Calculated properties

Q: What does r²SCAN+D3(BJ)+SOC give for HfSSe in P3m1 (pressure: 8 GPa)?
A: The volume is 20.5 Å³ per atom.

Task: estimate the DFT-HSE06 result for Mg4Cu3AgSb4 in P-43m (remark: doubtful: it includes the strain energy of another functional's geometry).
Answer: energy of mixing from MgAgSb and MgCuSb in the F-43m structure 3.385 meV/atom